Task: estimate the PW91 result for the (11-20) surface of RuIr (P-6m2) (6.8 Å film).
Answer: work function 4.43 eV

Q: What does PBEsol give for the (1 0 0) face of Mo4Nb3 (C2/m) (thickness t = 10.1 Å)?
A: The work function is 4.16 eV.

Task: estimate the PBEsol result for the (11-20) face of Y2La (P-6m2) (thickness t = 5.4 Å).
Answer: work function 2.92 eV

Q: What does r2SCAN give for the (11-20) face of AlAgTe2 (R-3m) (thickness t = 6.1 Å)?
A: The work function is 4.49 eV.

Q: What does PBEsol give for the (1 0 0) face of RuTiO4 (Cmmm) (thickness t = 12.9 Å)?
A: The work function is 5.81 eV.

Task: estimate the PBEsol result for the (11-20) face of MoHfN2 (P-6m2) (thickness t = 6.0 Å).
Answer: work function 3.99 eV

Task: estimate the PBEsol result for the (001) surface of ZrTi4N5 (I4/m) (8.7 Å film).
Answer: work function 2.76 eV

Task: estimate the PBEsol result for the (11-20) face of Ti3WC4 (R-3m) (thickness t = 7.7 Å).
Answer: work function 3.81 eV

Task: estimate the PBEsol result for the (0 0 1) face of WGe2 (I4/mmm) (thickness t = 12.3 Å).
Answer: work function 4.54 eV

Task: estimate the PBEsol result for the (100) surface of TiMoC (I-4m2) (8.5 Å film).
Answer: work function 4.09 eV

Q: What does PBEsol give for the (0 0 1) face of B1 ZrN (thickness t = 11.5 Å)?
A: The work function is 2.24 eV.
Experiment gives ZrN (Fm-3m) a work function of 3.9 eV.

Task: estimate the PBE+D3(BJ) result for a sheet of TaPtS3Se (Pm) (2 layers) (remark: doubtful).
Answer: work function 4.95 eV

Q: What does PBEsol give for a sheet of Sr2CuO2I2?
A: The work function is 6.09 eV.

Q: What does PW91 give for antimony substituting for tellurium (Sb_Te) in a sheet of MoSTe (dopant: Sb, 25%) (remark: doubtful)?
A: The work function is 5.59 eV.

Q: What does PBEsol give for the (111) surface of L12 Fe3Pt (Pm-3m) (4.2 Å film)?
A: The work function is 4.91 eV.

Q: What does PBEsol give for the (10-10) face of MoVC2 (R-3m) (thickness t = 3.5 Å)?
A: The work function is 4.33 eV.

Q: What does PBE give for the (110) surface of TaZrCN (P4/mmm) (9.0 Å film)?
A: The work function is 2.83 eV.

Q: What does r2SCAN give for a film with its surfaces parallel to the (110) planes of PdAsSe (thickness ≈ 9 Å, Te substituted for the outermost Se)?
A: The work function is 4.81 eV.

Q: What does LDA give for the (0001) face of InMo3Se3 (P6_3/m) (thickness t = 6.7 Å)?
A: The work function is 4.55 eV.

Task: estimate the PBEsol result for the (1 1 0) face of MoGeSi (I4mm) (thickness t = 4.6 Å).
Answer: work function 4.31 eV

Q: What does r2SCAN give for the (0001) surface of dhcp Al (P63/mmc) (4.6 Å film)?
A: The work function is 4.15 eV.
In experiments on Al (phase not stated), the work function is 4.25 eV (in vacuum).

Task: estimate the PBEsol result for the (010) surface of Fe3Ni (Cmmm) (5.8 Å film).
Answer: work function 4.94 eV

Task: estimate the PBE result for the (11-20) face of ordered Hf0.5Zr0.5NiSn (R3m) (thickness t = 6.5 Å).
Answer: work function 4.25 eV

Q: What does PBEsol give for chlorine substituting for carbon (Cl_C) in a sheet of YCI (dopant: Cl, 12.5%)?
A: The work function is 4.55 eV.